Within PBEsol, ScBiO2S [P4mm] is found to have a low-frequency dielectric constant of 78.2.
Al6Co4NbTa [I4/mmm] was studied in r²SCAN, where its crystal density equals 7.151 g/cm³, its mean nearest-neighbour (NN) spacing equals 2.510 Å, its a-axis length equals 4.007 Å, its c-axis length equals 19.42 Å, its average bond length from Nb to its 12 closest atoms equals 2.848 Å and its average bond length from Ta to its 12 closest atoms equals 2.848 Å.